Computed values

Task: estimate the GGA-PBE result for MoZr4N5 [R-3m, #166].
Answer: formation enthalpy -1.62 eV/atom

Task: estimate the GGA-PBE result for CaNa2NI [P4/mmm, #123].
Answer: formation enthalpy -0.61 eV/atom

Task: estimate the LDA result for TaMoW2S8 [P-6m2, #187] (remark: doubtful: it includes the strain energy of another functional's geometry).
Answer: formation enthalpy -1.14 eV/atom

Q: What does GGA-PBE give for ZnMg3O4 [Pm-3m, #221]?
A: The formation enthalpy is -2.34 eV/atom.